Simulation summary

Q: What does DFT-PBEsol give for the (10-10) surface of SrAu2Cu (R-3m, No. 166) (d_slab = 3.8 Å) (remark: doubtful)?
A: The density of states within about 0.2 eV of the Fermi level is 0.545 states/eV per atom.